According to GGA-PBEsol, Ba2SrCaS4 (No. 10) ([100] axis strained uniaxially by +0.75%) has a total energy per atom referenced to zero strain of 0.316 meV atom⁻¹ and a stress along the uniaxial loading direction (positive for tension) of 0.483 GPa. At the HSE06+D3(BJ) level, Te4O4SeS3 (No. 8) shows an atomic volume of 18 Å^3/atom. According to PET-OMat-S (machine-learned potential), chalcopyrite AgAlSe2 (I-42d) (remark: without LO-TO splitting) has a highest-frequency Γ mode without LO–TO splitting of 343 cm-1. At the r²SCAN level, ScGa2AlN4 (Cmmm) (+1% biaxial strain in the (010) plane) shows a longest Ga bond length in the first coordination shell of 2.158 Å and an out-of-plane strain ε_⊥ for the (010) orientation of -0.848 %. At the MACE-MPA-0 (machine-learned potential) level, BaGa2As2O7 (R32) (remark: without LO-TO splitting) shows a highest-frequency Γ mode without LO–TO splitting of 870 cm-1. According to GGA-PBEsol, Mn2CoGe (No. 216) (remark: doubtful) has a lowest q = 0 optical phonon frequency ν_opt (minus sign if imaginary) of 219.2 cm-1. According to GGA-PBEsol, Zn6S2Se3Te (No. 156) has a ΔH_f of -0.6 eV atom⁻¹. According to r2SCAN+rVV10, Mg4IrNiIn2 (No. 187) has a D(E) averaged from about 0.2 eV below to about 0.2 eV above E_F of 0.529 states/eV per atom. At the r²SCAN level, Ga2BP3 (No. 36) (under uniaxial strain of +1.5% in the [010] direction, other dimensions fixed) shows a nearest-neighbor distance averaged over all atoms of 2.116 Å, a minimum first-shell distance around P of 1.993 Å and a longest P bond length in the first coordination shell of 2.058 Å. According to SCAN, KLi2As (No. 160) (remark: doubtful) has a harmonic average of the effective mass of holes over crystal directions of 0.540 m_0. According to PET-OMat-S (machine-learned potential), V2IrC (R-3m) has a ΔH_f of -0.6 eV atom⁻¹. At the GGA-PBEsol level, LiNbO3-type ZnPbO3 (No. 161) shows a ΔH_f of -1.1 eV atom⁻¹. According to r²SCAN, PdNiAgIn2 (P3m1) has a basal-plane resistivity due to electron-phonon scattering at 300 K of 9.775 μΩ·cm, a ρ_ph(300 K) along c of 15.22 μΩ·cm, a λ of 0.417 and a 300 K electron mean free path of 9.208 nm. According to HSE06, Cs2MgI2Cl2 (No. 139) ([100] axis strained uniaxially by -0.75%) has a calculated E_g of 4.5 eV. According to HSE06, Hf2V3Ni (No. 166) has an atomic volume of 15 Å^3/atom. At the PET-OMAD-S (machine-learned potential) level, Tl2SeI4 (No. 139) shows a Hill shear modulus of 6.15 GPa, an E_Hill of 15.99 GPa, a stiffness matrix element C11 of 27.85 GPa, a stiffness matrix element C12 of 6.62 GPa, a stiffness matrix element C13 of 8.64 GPa and a stiffness matrix element C33 of 18.02 GPa. At the GGA-PBEsol level, ZrPtO4 (No. 109) shows a Debye temperature from elastic constants of 442.9 K. At the M06-2X level, Cd5HgSe4Te2 (No. 156) ([11-20] axis strained uniaxially by +3%) shows a calculated smallest valence-to-conduction band gap at the same k-point of 2.890 eV. At the GGA-PBEsol level, C15 LaPt2 shows a lowest q = 0 optical phonon frequency ν_opt (minus sign if imaginary) of 59.21 cm-1. At the HSE06 level, MgYAuGa (F-43m) (+1% uniaxial strain along [110]) shows a lowest q = 0 optical phonon frequency ν_opt (minus sign if imaginary) of 80.39 cm-1. According to GGA-PBEsol, MgZnS2 (No. 122) (at p = 3 GPa) has an atomic volume of 20 Å^3/atom. At the HSE06 level, W3Se4Te2 (No. 164) (with the lattice vectors of Zr3Se4Te2) shows a D(E) averaged from about 0.2 eV below to about 0.2 eV above E_F of 0.416 states/eV per atom. According to HSE06, Fe7Al2 (No. 164) (+3.6% (0001) biaxial strain, out-of-plane dimension fixed) has a D(E) averaged from about 0.2 eV below to about 0.2 eV above E_F of 0.371 states/eV per atom, a spin polarization near the Fermi level of -37.05 %, a maximum local spin moment of 3.133 μ_B, a total energy per atom referenced to zero strain of 33.61 meV atom⁻¹ and an average in-plane stress (tensile positive) of 10.92 GPa. At the AM05+SOC level, ZrVSe3Te (No. 156) shows a magnetization M of 0.2 Bohr magnetons per atom.